Computed values

compound	space group	method	remark	electron effective mass [electron masses]
Ba3SrTa2Se9	P-3m1	DFT-r2SCAN	-	0.30
ordered Zr₀.₅Ti₀.₅PtSi	P-4m2	PBEsol+SOC	-	0.52
LaLiOSe	P4/nmm	DFT-PBEsol	-	0.46
InGaAlP₃	Cm	EV93	doubtful	0.31
Ca₂MgAl₂Se₆	P1	rSCAN	-	0.35
YInO₂S	P4mm	DFT-PBEsol	-	0.24
ScInGaN3	P3m1	TM	-	0.18
Li2SiF6	P-31m	DFT-PBEsol	-	0.70
K₃H₂F	Immm	r2SCAN+D3(BJ)	-	0.70
K₂TeO₃	P321	DFT-r2SCAN	-	1.14
In2AlP2As	I-4m2	DFT-PBEsol	-	0.08
AgGa₃As₂Te₂	P-4m2	DFT-r2SCAN	doubtful: the gap is so narrow that the bands may be inverted	0.04
Li₂SnPbSe₃	Cm	MN15-L	-	0.28
SrMn2F6	P-31m	DFT-PBEsol	-	0.53
CaMg₅As₄	P-3m1	mBEEF	-	0.38
ordered Ca₂Ta₀.₅Nb₀.₅N₃	C2	HISS	-	0.52